Computed values

crystal & symmetry & method & remark & result \\
\hline
Cd$_2$Al$_2$Se$_3$Te$_2$ & P$\bar{3}$m1 & SCAN & doubtful: it includes the strain energy of another functional's geometry & energy of formation -0.6 eV/atom \\
Sc-Al-Ir compound ScAlIr$_2$ & P4/mmm & PET-OMAD-S (machine-learned potential) & - & elastic Debye temperature 380.4 K \\